{"formula": "UCrO₄", "sg": "Pbcn", "xc": "r2SCAN+U shifted to the HSE06 gap", "refractive index n (λ → ∞)": 2.25, "ε∞": 5.06, "refractive index at a wavelength of 589 nm": 2.34, "zero-frequency electronic birefringence Δn(0)": 0.097, "birefringence at 589 nm": 0.111, "Abbe number (νd)": 18}
{"formula": "Cu2Ge3O8", "sg": "C2/m", "xc": "r2SCAN shifted to the HSE06 gap", "refractive index n (λ → ∞)": 1.91, "ε∞": 3.64, "refractive index at a wavelength of 589 nm": 1.94, "zero-frequency electronic birefringence Δn(0)": 0.137, "birefringence at 589 nm": 0.160, "Abbe number (νd)": 34}
{"formula": "AuSr₂As", "sg": "R3̄m", "xc": "r2SCAN+rVV10 shifted to the HSE06 gap", "refractive index n (λ → ∞)": 3.23, "ε∞": 10.4, "refractive index at a wavelength of 589 nm": 3.82, "zero-frequency electronic birefringence Δn(0)": 0.548, "birefringence at 589 nm": 0.162, "energy at which direct absorption first reaches 1 per micrometre [eV]": 0.96}
{"formula": "Rb₂HAsO₄·6H₂O", "sg": "Cc", "xc": "r2SCAN shifted to the HSE06 gap", "refractive index n (λ → ∞)": 1.48, "ε∞": 2.20, "refractive index at a wavelength of 589 nm": 1.49, "zero-frequency electronic birefringence Δn(0)": 0.014, "birefringence at 589 nm": 0.014, "Abbe number (νd)": 69}